formula  space group  case  method  remark  result
InGa2AlO6  No. 146  -  PBE+D3  doubtful  directionally averaged hole effective mass (harmonic mean) 1.520 m₀
alpha-Ti  No. 194  -  rSCAN  -  density of electronic states g(E) within roughly 0.2 eV on either side of the Fermi level 0.903 states/eV per atom; average vF 3.161 10⁵ m/s
SbSI  No. 62  [010]–[100] shear strain: +1.5%  r2SCAN+rVV10  doubtful: differences from other cells or methods may come from unequal k-meshes, smearings or other settings  CBM effective mass 0.33 m₀
Mg5ZnSe6  Cmmm  -  mBJ  -  computed smallest direct gap 1.922 eV
WMoS4  -  atomically thin sheet  HSE06 hybrid DFT  -  computed electronic band gap 2.42 eV
Mn3NiCu2Al6  No. 10  at a pressure of 1.5 GPa  SevenNet-0 (machine-learned potential)  -  volume per atom 12.7 Å3/atom
Cd2PbP2  No. 115  -  DFT (PBE)  -  bulk modulus K 55 GPa
Sr3AlNbO7  No. 107  -  SevenNet-l3i5 (machine-learned potential)  -  volume per atom 13.7 Å3/atom